Simulation summary

Zn$_2$SnO$_4$ (P$_{4122}$) doped with W on 6.25% of the Sn sites (7.7×10²⁰ cm⁻³) (periodic array of neutral dopants, at the undoped r2SCAN lattice, no spin-orbit coupling) was studied in LAK on r²SCAN geometries (remark: the same calculation in HSE06 missed its lab check; dopant states pin the Fermi level, so the carrier count is an estimate), where its calculated change in E$_g$ with doping (host-like valence edge to host-like conduction edge) equals 0.067 eV.